Computed values

1. high-temperature hexagonal BaAl2O4, uniaxial ε_[0001] = +3%, ε_⊥ = 0: HSE mean distance to the nearest neighbour 1.928 Å, shortest distance from O to its first shell of neighbours 1.755 Å, longest distance from O to its first shell of neighbours 1.773 Å
2. 1T-HfS2, +4.5% shear deformation between [1-100] and [11-20]: r2SCAN+D3(BJ) mean distance to the nearest neighbour 2.521 Å, shortest distance from S to its first shell of neighbours 2.521 Å, longest distance from S to its first shell of neighbours 2.561 Å
3. ordered RuGa0.5Al0.5 [P4/mmm], in the unit cell of Co2GaAl: r²SCAN mean distance to the nearest neighbour 2.452 Å, mean distance from the Ru site to its 8 nearest neighbours 2.454 Å
4. GeAs2STe3 [R3m], on the lattice of GeSb2STe3: r2SCAN+rVV10 mean distance to the nearest neighbour 2.825 Å, mean distance from the As site to its 6 nearest neighbours 2.838 Å